Computed values

wurtzite ZnO (P63mc), vacancy of Zn, charge -1, spin 1/2, about Cs symmetry, nucleus: Zn with 4 O at 1.96 to 1.98 Å, 3.56 Å from the atom with the most spin / r²SCAN on HSE06 geometries (remark: the isotropic part lacks core polarization) / isotropic hyperfine coupling constant of ⁶⁷Zn -3.44 MHz / ⁶⁷Zn anisotropic hyperfine constant b (A∥ = a + 2b) -0.35 MHz
InGaZnO4 (P2/m), Al on Ga's site next to Zn on Ga's site, Ga and Zn ordered in rows, charge 0, spin 1/2, about Cs symmetry, nucleus: Zn with 4 O at 1.94 to 1.99 Å, part of the defect, 2.54 Å from the atom with the most spin / DD-PBE0 on HSE06 geometries (remark: the isotropic part lacks core polarization) / isotropic hyperfine coupling constant of ⁶⁷Zn -18.1 MHz / ⁶⁷Zn anisotropic hyperfine constant b (A∥ = a + 2b) 1.80 MHz